DFT results

BiCmO3 (No. 12)
functional: DFT-r2SCAN
computed band gap including spin-orbit coupling: 1.24 eV

Po2 Sr1 Tl2 (No. 166)
functional: DFT-HSE06
computed band gap: 1.33 eV

C1 Rh6 Y2 (No. 225)
functional: DFT-r2SCAN
⟨q_Bader⟩(Y): 1.69 e
⟨q_Bader⟩(Rh): -0.45 e
⟨q_Bader⟩(C): -0.69 e

F11 Np1 Zr2 (No. 72)
functional: r2SCAN+U
magnetic moment on the neptunium atom: 3.51 μB

L21 TiMnRh2
functional: DFT-r2SCAN
interband ε_2 at 0.5 eV: 50
interband ε_2 at 0.75 eV: 41
interband ε_2 at 1 eV: 38
interband ε_2 at 1.25 eV: 41
interband ε_2 at 1.5 eV: 29
interband ε_2 at 2 eV: 23

C1 Mn1 Pt1 Sc2 (No. 123)
functional: DFT-r2SCAN
CIELAB lightness L*: 70
a* value: 3
CIE b*: 1
CIELAB chroma C*: 4

Ca1 Cr1 Mg30 O32 (No. 123)
functional: r2SCAN+U
electron DOS mass m_de: 8.6 m_0
conduction band effective density of states N_c at 300 K: 6.3e+20 cm^-3
energy separation to the next conduction band of the same spin: 0.05 eV
ΔE from CBM to opposite-spin CBM: 0.09 eV
hole effective mass m_h*: 34 m_0
DOS effective mass m*_DOS (holes): 8.5 m_0

copper(I) chromite (No. 12)
functional: r2SCAN+U
dE_g/dP: 5.0 meV/GPa
computed band gap volume deformation potential: -0.79 eV
computed direct-gap volume deformation potential a_V: -1.93 eV
slope of ln(magnetic moment) vs. ln(volume): 0.25
bulk modulus (K): 160 GPa
lab value: CuCrO2 (delafossite, rhombohedral, R-3m): bulk modulus 156 GPa (powder, high-pressure XRD)